DFT results

When In9SnTe6 [I4/m, no. 87] is calculated with r2SCAN+rVV10, the net magnetic moment μ is 0.00 μB per atom. When Sr3SnO4 [Pmn2_1, no. 31] is calculated with DFT (r2SCAN), the surface V_O formation energy is 4.90 eV. When the (01-11) surface of FeNiCuGe2 [P3m1, no. 156] is calculated with DFT (r2SCAN), the E_surf is 1.22 J m-2. We ran band alignment in G0W0 (on r2SCAN's bands) on the (110) surface of SbO(PO4) [C2/c, no. 15] and found that its ionization energy (G0W0) is 12.95 eV and its G0W0 electron affinity is 6.86 eV. We ran DFT (r2SCAN) on Ti5WRe6 [Immm, no. 71] and found that its net magnetic moment μ is 0.00 μB per atom. We ran the study of doping limits (r2SCAN, against HSE06's band edges) on chalcopyrite copper aluminium ditelluride and found that its Fermi-level limit for hole doping, measured upward from the top of the valence band is -0.31 eV and its n-type Fermi-level limit below E_C is 1.30 eV. We ran DFT (r2SCAN) on Zn5In2S8 [C2, no. 5] and found that its D_calc is 4.14 g/cc, its energy above the convex hull of competing phases is 24 meV per atom and its atomization energy per atom is 3.27 eV/atom. We ran DFT (r2SCAN) on MnNi4Al3 [R-3m, no. 166] and found that its V/N is 11.8 Å³ per atom. We ran r2SCAN (on a learned potential's structures, which DFT didn't relax again where its forces were small, with any size correction from that potential's own relaxations) on kotoite-type trimagnesium diborate and found that its interstitial Cu migration barrier along the lowest-energy path is 1.265 eV. When Pd3Hg [I4/mmm, no. 139] is calculated with DFT (r2SCAN), the rigidity modulus is 41 GPa and the E is 113 GPa. We ran HSEsol on monoclinic zirconium(IV) molybdate [C2/c, no. 15] and found that its formation energy from the elements is -2.41 eV/atom. When the (001) surface of SrAuGa6 [P4/mmm] (slab: large) is calculated with BEEF-vdW, on RPBE's structures (remark: relaxed again to a volume 8% larger than its try's), the energy of adsorption E_ad of oxygen at the BEEF-vdW level is -1.00 eV. When the (100) surface of Rb2HgSnTe4 [I-42m] (slab: large) is calculated with the study of adsorption in HSE06+D4 (starting from r2SCAN+rVV10's structures), the HSE06-D4 adsorption energy of CO is -0.29 eV. When NbIrSi [Pnma, no. 62] is calculated with DFT (r2SCAN), the rigidity modulus is 134 GPa and the E is 343 GPa. We ran r2SCAN+rVV10 on the (110) surface of zinc-blende indium monophosphide [F-43m, no. 216] and found that its ionization energy is 5.41 eV. Experimentally, it has an ionisation energy of 5.69 eV (zincblende, (110) face, 300 K, photoemission). When Sb on Te's site in V2Te2O9 [Fdd2] is calculated with the study of a defect (r2SCAN, against HSE06's band edges), the defect formation energy (DFE) with E_F at the center of the band gap, under defect-favoring growth conditions is 1.34 eV.